formula & space group & system & method & mean electron effective mass [m_e] & measured \\
\hline
ScSi2TaO8 & I-4m2 & +2% uniaxial strain along [001], other dimensions held & PBE & 1.77 & - \\
In$_3$Ga$_2$AlP$_6$ & Cm & - & PBEsol & 0.16 & - \\
Sn$_2$S$_3$Se & Imm2 & +2.4% [100] uniaxial strain & r²SCAN & 0.41 & - \\
γ-silicon nitride & Fd$\bar{3}$m & +2.4% equibiaxial strain in (001), other strain components zero & PBEsol & 0.38 & Si3N4 (amorphous): electron mass 0.5 m_e (film, approximate value) \\
lanthanum dititanate (La$_2$Ti$_2$O$_7$) & Fd$\bar{3}$m & with the lattice vectors of La$_2$Zr$_2$O$_7$ & PBE & 0.96 & - \\
YAl$_3$O$_6$ & R3 & +1.6% [0001] uniaxial strain & r²SCAN & 0.46 & - \\
bismuth niobate (BiNbO$_4$) & Cmmm & - & PBE & 0.58 & - \\
Al$_3$InN$_4$ & Pm$\bar{3}$m & -1% [110] uniaxial strain & SCAN & 0.36 & - \\